Q: What does HSE06 give for monoclinic (CH4)8(CS2) (C2)?
A: The computed bandgap is 4.55 eV.

Task: estimate the r2SCAN result for a (10-1) slab of monoclinic Ag2Au7Al3O6 (C2/m).
Answer: electron work function 5.20 eV

Q: What does DD-RSH-CAM with spin-orbit coupling give for Tl2HgCdInTa3O14 (C2/c)?
A: The computed E_g^dir − E_g (DD-RSH-CAM) is 0.00 eV.

Q: What does r2SCAN give for tetragonal Ba2Nb4O7 (I4/mmm)?
A: The G-modulus is 86 GPa and the Young's modulus (Y) is 220 GPa.